First-principles data

| Compound | System | Method | Remark | Result |
|---|---|---|---|---|
| second transition state in the aqueous cleavage of the Ge-Ge bond of Ge(GeH3)3-GeH3 (a cluster model of germanium) by water | 3 further explicit waters, in pure water, direct path with no adduct; at this point: H transfer | ωB97M-V/SMD//B3LYP-D4 | - | IAO net charge q(Ge) of the central atom 0.40 e; IAO atomic charge on the departing Ge atom -0.36 e |
| third intermediate in the aqueous oxidation of the Ge-Si bond of Ge(OSiH3)3-SiH3 (a cluster model of SiGe under its native oxide) by HO2⁻ | 3 further explicit waters, etchant at 1 mol/L, multistep oxidation; at this point: with the bond broken and nothing in its place | ωB97M-V/SMD//B3LYP-D4 | - | IAO net charge q(Ge) of the central atom 0.84 e; IAO atomic charge on the departing Si atom 1.00 e |
| the third transition state in the aqueous cleavage of the Ge-Si bond of Ge(SiH3)2F-SiH3 (a cluster model of SiGe) by OH⁻ | 3 further explicit waters, etchant at 1 mol/L, associative path; at this point: H transfer | ωB97M-V/SMD//B3LYP-D4 | - | IAO net charge q(Ge) of the central atom 0.87 e; IAO atomic charge on the departing Si atom -0.02 e |
| intermediate (INT) along the aqueous-phase pathway for Ge–Si bond breaking by the OH⁻ anion in the GeH(GeH$_{3}$)(SiH$_{3}$)-SiH$_{3}$ cluster model of SiGe | 3 further explicit waters, etchant at 1 mol/L, direct path with no adduct; at this point: with the bond broken and a new group on the center | ωB97M-V/SMD//B3LYP-D4 | - | IAO net charge q(Ge) of the central atom 0.49 e; IAO atomic charge on the departing Si atom -0.28 e; WBI(Ge–O, new bond) 0.71 |
| the intermediate in the aqueous cleavage of the Ge-Ge bond of Ge(GeH3)2(OH)-GeH3 (a cluster model of germanium) by F⁻ | 3 further explicit waters, etchant at 1 mol/L, direct path with no adduct; at this point: with the bond broken and a new group on the center | ωB97M-V/SMD//B3LYP-D4 | - | IAO net charge q(Ge) of the central atom 0.95 e; IAO atomic charge on the departing Ge atom -0.42 e; WBI(Ge–F, new bond) 0.57 |
| second intermediate in the aqueous cleavage of the Ge-Ge bond of Ge(GeH3)2F-GeH3 (a cluster model of germanium) by HF2⁻ | 3 further explicit waters, etchant at 1 mol/L, associative path; at this point: with the bond broken and a new group on the center | ωB97M-V/SMD//B3LYP-D4 | - | IAO net charge q(Ge) of the central atom 1.01 e; IAO atomic charge on the departing Ge atom -0.34 e |
| third transition state in the aqueous cleavage of the Ge-H bond of Ge(GeH3)2F-H (a cluster model of germanium) by OH⁻ | 3 further explicit waters, etchant at 1 mol/L, associative path; at this point: H transfer | ωB97M-V/SMD//B3LYP-D4 | - | IAO net charge q(Ge) of the central atom 0.94 e; IAO atomic charge on the departing H atom -0.47 e |
| intermediate in the aqueous cleavage of the Ge-Sn bond of GeH3-SnH3 (a cluster model of GeSn) by water | 3 further explicit waters, in pure water, direct path with no adduct; at this point: with the bond broken and a new group on the center | ωB97M-V/SMD//B3LYP-D4 | - | IAO net charge q(Ge) of the central atom 0.84 e; IAO atomic charge on the departing Sn atom -0.11 e; WBI(Ge–O, new bond) 0.60 |
| the second transition state in the aqueous cleavage of the Ge-Si bond of GeH3-SiH3 (a cluster model of SiGe) by water | 3 further explicit waters, in pure water, direct path with no adduct; at this point: 2 H transfers | ωB97M-V/SMD//B3LYP-D4 | - | IAO net charge q(Ge) of the central atom 0.82 e; IAO atomic charge on the departing Si atom -0.12 e |
| second intermediate in Ge–Sn bond cleavage of GeH$_{2}$(OH)-SnH$_{3}$ (GeSn cluster model) by HF in water | 3 further explicit waters, etchant at 1 mol/L, associative path; at this point: with the bond broken and a new group on the center | ωB97M-V/SMD//B3LYP-D4 | - | IAO net charge q(Ge) of the central atom 1.25 e; IAO atomic charge on the departing Sn atom -0.05 e; WBI(Ge–F, new bond) 0.57 |
| third intermediate in the aqueous oxidation of the Ge-Si bond of Ge(OH)2F-SiH3 (a cluster model of SiGe) by HO2⁻ | 3 further explicit waters, etchant at 1 mol/L, multistep oxidation; at this point: with the bond broken and nothing in its place | ωB97M-V/SMD//B3LYP-D4 | - | IAO net charge q(Ge) of the central atom 0.84 e; IAO atomic charge on the departing Si atom 1.01 e |
| second intermediate in the aqueous oxidation of the Ge-Si bond of GeH2(SiH3)-SiH3 (a cluster model of SiGe) by H2O2 with F⁻ | 3 further explicit waters, etchant at 1 mol/L, its parts already together, multistep oxidation; at this point: with the bond broken and nothing in its place | ωB97M-V/SMD//B3LYP-D4 | - | IAO net charge q(Ge) of the central atom -0.43 e; IAO atomic charge on the departing Si atom 1.06 e |
| fifth transition state in the aqueous cleavage of the Ge-Sn bond of GeF3-SnH3 (a cluster model of GeSn) by F⁻ | 3 further explicit waters, etchant at 1 mol/L, associative path; at this point: 2 H transfers | ωB97M-V/SMD//B3LYP-D4 | - | IAO net charge q(Ge) of the central atom 1.85 e; IAO atomic charge on the departing Sn atom 0.15 e |
| the first transition state in the aqueous cleavage of the Ge-F bond of [GeF5-F]²⁻ by acid hydrolysis with H3O⁺ | 3 further explicit waters, etchant at 1 mol/L, dissociative path; at this point: Ge-F breaks and H transfer | ωB97M-V/SMD//B3LYP-D4 | - | IAO net charge q(Ge) of the central atom 1.96 e; IAO atomic charge on the departing F atom -0.58 e |
| second intermediate in the aqueous oxidation of the Ge-Si bond of Ge(GeH3)(SiH3)(OH)-SiH3 (a cluster model of SiGe) by H2O2 | 3 further explicit waters, etchant at 1 mol/L, multistep oxidation; at this point: with the bond broken and nothing in its place | ωB97M-V/SMD//B3LYP-D4 | - | IAO net charge q(Ge) of the central atom -0.02 e; IAO atomic charge on the departing Si atom 1.01 e |
| third transition state in the aqueous cleavage of the Ge-Si bond of Ge(OSiH3)(SiH3)2-SiH3 (a cluster model of SiGe under its native oxide) by OH⁻ | 3 further explicit waters, etchant at 1 mol/L, associative path; at this point: H transfer | ωB97M-V/SMD//B3LYP-D4 | - | IAO net charge q(Ge) of the central atom 0.82 e; IAO atomic charge on the departing Si atom 0.00 e |
| the second intermediate in the aqueous oxidation of the Ge-Si bond of Ge(GeH3)2(OH)-SiH3 (a cluster model of SiGe) by HO2⁻ | 3 further explicit waters, etchant at 1 mol/L, multistep oxidation; at this point: with the bond broken and nothing in its place | ωB97M-V/SMD//B3LYP-D4 | - | IAO net charge q(Ge) of the central atom 0.03 e; IAO atomic charge on the departing Si atom 1.02 e |
| third transition state in the aqueous oxidation of the Ge-Si bond of Ge(GeH3)(SiH3)(OH)-SiH3 (a cluster model of SiGe) by H2O2 | 3 further explicit waters, etchant at 1 mol/L, multistep oxidation; at this point: Ge-O forms and O-O breaks | ωB97M-V/SMD//B3LYP-D4 | - | IAO net charge q(Ge) of the central atom 0.02 e; IAO atomic charge on the departing Si atom 1.02 e; Wiberg bond order of the Ge–O bond being formed 0.13 |
| the intermediate in the aqueous cleavage of the Ge-Si bond of GeH2(OH)-SiH3 (a cluster model of SiGe) by water | 3 further explicit waters, in pure water, direct path with no adduct; at this point: with the bond broken and a new group on the center | ωB97M-V/SMD//B3LYP-D4 | - | IAO net charge q(Ge) of the central atom 1.17 e; IAO atomic charge on the departing Si atom -0.25 e |
| second intermediate in the aqueous cleavage of the Ge-Ge bond of Ge(OH)3-GeH3 (a cluster model of germanium) by OH⁻ | 3 further explicit waters, etchant at 1 mol/L, associative path; at this point: with the bond broken and a new group on the center | ωB97M-V/SMD//B3LYP-D4 | - | IAO net charge q(Ge) of the central atom 1.77 e; IAO atomic charge on the departing Ge atom -0.38 e |
| second transition state in the aqueous cleavage of the Ge-Ge bond of GeH(SiH3)2-GeH3 (a cluster model of SiGe) by OH⁻ | 3 further explicit waters, etchant at 1 mol/L, direct path with no adduct; at this point: H transfer | ωB97M-V/SMD//B3LYP-D4 | - | IAO net charge q(Ge) of the central atom 0.48 e; IAO atomic charge on the departing Ge atom -0.04 e |
| the third transition state in the aqueous cleavage of the Ge-Ge bond of Ge(GeH3)(OH)2-GeH3 (a cluster model of germanium) by water (helped by NH3) | 3 further explicit waters, etchant at 1 mol/L, associative path; at this point: H transfer | ωB97M-V/SMD//B3LYP-D4 | - | IAO net charge q(Ge) of the central atom 1.31 e; IAO atomic charge on the departing Ge atom -0.09 e |
| the second intermediate in the aqueous cleavage of the Ge-Si bond of Ge(OH)3-SiH3 (a cluster model of SiGe) by F⁻ | 3 further explicit waters, etchant at 1 mol/L, associative path; at this point: with the bond broken and a new group on the center | ωB97M-V/SMD//B3LYP-D4 | - | IAO net charge q(Ge) of the central atom 1.83 e; IAO atomic charge on the departing Si atom -0.25 e; WBI(Ge–F, new bond) 0.62 |
| the third transition state in the aqueous oxidation of the Ge-Si bond of Ge(OH)3-SiH3 (a cluster model of SiGe) by HO2⁻ | 3 further explicit waters, etchant at 1 mol/L, multistep oxidation; at this point: Si-O forms and H transfer | ωB97M-V/SMD//B3LYP-D4 | - | IAO net charge q(Ge) of the central atom 0.81 e; IAO atomic charge on the departing Si atom 1.00 e |
| third intermediate in the aqueous oxidation of the Ge-Sn bond of GeF3-SnH3 (a cluster model of GeSn) by peracetic acid | 3 further explicit waters, etchant at 1 mol/L, multistep oxidation; at this point: with the bond broken and nothing in its place | ωB97M-V/SMD//B3LYP-D4 | - | IAO net charge q(Ge) of the central atom 1.00 e; IAO atomic charge on the departing Sn atom 1.02 e |
| intermediate in the aqueous cleavage of the Ge-F bond of [GeF5-F]²⁻ by water (helped by HF) | 3 further explicit waters, etchant at 1 mol/L, dissociative path; at this point: with the bond broken and nothing in its place | ωB97M-V/SMD//B3LYP-D4 | continuum solvation is poor at so high a charge | IAO net charge q(Ge) of the central atom 1.98 e; IAO atomic charge on the departing F atom -0.61 e |
| the third intermediate in the aqueous oxidation of the Ge-Si bond of GeH(OH)2-SiH3 (a cluster model of SiGe) by H2O2 | 3 further explicit waters, etchant at 1 mol/L, multistep oxidation; at this point: with the bond broken and nothing in its place | ωB97M-V/SMD//B3LYP-D4 | - | IAO net charge q(Ge) of the central atom 0.47 e; IAO atomic charge on the departing Si atom 0.97 e |
| second intermediate in the aqueous cleavage of the Ge-Ge bond of GeH2F-GeH3 (a cluster model of germanium) by HF2⁻ | 3 further explicit waters, etchant at 1 mol/L, associative path; at this point: with the bond broken and a new group on the center | ωB97M-V/SMD//B3LYP-D4 | - | IAO net charge q(Ge) of the central atom 1.28 e; IAO atomic charge on the departing Ge atom -0.32 e |
| second intermediate in the aqueous cleavage of the Ge-Ge bond of GeH(GeH3)F-GeH3 (a cluster model of germanium) by water | 3 further explicit waters, in pure water, associative path; at this point: with the bond broken and a new group on the center | ωB97M-V/SMD//B3LYP-D4 | - | IAO net charge q(Ge) of the central atom 1.09 e; IAO atomic charge on the departing Ge atom -0.32 e; WBI(Ge–O, new bond) 0.77 |
| second intermediate in the aqueous cleavage of the Ge-Ge bond of GeH3-GeH3 (a cluster model of germanium) by F⁻ | 3 further explicit waters, etchant at 1 mol/L, direct path with no adduct; at this point: with the bond broken and a new group on the center | ωB97M-V/SMD//B3LYP-D4 | - | IAO net charge q(Ge) of the central atom 0.86 e; IAO atomic charge on the departing Ge atom -0.40 e |
| intermediate in the aqueous cleavage of the Ge-Ge bond of Ge(GeH3)(OH)2-GeH3 (a cluster model of germanium) by HF2⁻ with NH4⁺ | 3 further explicit waters, etchant at 1 mol/L, its parts already together, direct path with no adduct; at this point: with the bond broken and a new group on the center | ωB97M-V/SMD//B3LYP-D4 | - | IAO net charge q(Ge) of the central atom 1.39 e; IAO atomic charge on the departing Ge atom -0.34 e; WBI(Ge–F, new bond) 0.61 |
| fifth transition state in the aqueous oxidation of the Ge-Si bond of Ge(SiH3)(OH)2-SiH3 (a cluster model of SiGe) by H2O2 with HF | 3 further explicit waters, etchant at 1 mol/L, its parts already together, multistep oxidation; at this point: Ge-O forms and O-O breaks | ωB97M-V/SMD//B3LYP-D4 | - | IAO net charge q(Ge) of the central atom 0.48 e; IAO atomic charge on the departing Si atom 1.07 e; Wiberg bond order of the Ge–O bond being formed 0.20 |